Zr₂MgN₃ in Immm by DFT-r2SCAN -> bulk modulus 225 GPa
ScRbO₂ in R3̄m by Boltzmann equation in r2SCAN -> share of the lattice thermal conductivity that is tunnelling between modes at 300 K by the Boltzmann equation in r2SCAN 2.23 %, ratio of the best direction's lattice thermal conductivity to the worst's at 300 K by the Boltzmann equation in r2SCAN 1.60, lattice thermal conductivity in its worst direction at 300 K by the Boltzmann equation in r2SCAN 6.13 W/(m K), mean width of the phonons, as a share of their frequency, at 300 K by the Boltzmann equation in r2SCAN 2.55 %, mean lattice thermal conductivity in r2SCAN at 300 K 8.58 W/(m K)
Cu2BeSnS4 in I-42m by DFT-HSE06 -> net magnetic moment 0.00 μB per atom
BaTi2O5 in C2 by DFT-r2SCAN -> shear modulus 70 GPa, Young's modulus 180 GPa
Al₃Ga₂Ba₃ in P6₃/mmc by DFT-r2SCAN -> formation energy -0.42 eV per atom
ZrSiTe in P4/nmm, start: r²SCAN by G0W0 from r2SCAN -> lifetime of electrons at 2 eV by G0W0 14.1 fs, inelastic mean free path of electrons at 2 eV by G0W0 6.5 nm, lifetime of holes at 2 eV by G0W0 15.1 fs, inelastic mean free path of holes at 2 eV by G0W0 6.3 nm, inelastic mean free path of electrons at 5 eV by G0W0 1.3 nm
CaS₃ in Aea2 by DFT-HSE06 -> theoretical band gap 1.84 eV
Cu₃NaO₂ in Ibam, temperature: 300, mass of: Na, mass: 87.6 by Boltzmann equation in r2SCAN, with Na's mass set to 87.6 -> mean lattice thermal conductivity at 300 K by the Boltzmann equation in r2SCAN, with one element's mass changed 3.44 W/(m K), lattice thermal conductivity in its best direction at 300 K by the Boltzmann equation in r2SCAN, with one element's mass changed 3.97 W/(m K), lattice thermal conductivity in its worst direction at 300 K by the Boltzmann equation in r2SCAN, with one element's mass changed 2.44 W/(m K), ratio of the best direction's lattice thermal conductivity to the worst's at 300 K by the Boltzmann equation in r2SCAN, with one element's mass changed 1.63, mean lattice thermal conductivity with one isotope of each element at 300 K by the Boltzmann equation in r2SCAN, with one element's mass changed 3.46 W/(m K), mean width of the phonons, as a share of their frequency, at 300 K by the Boltzmann equation in r2SCAN, with one element's mass changed 2.21 %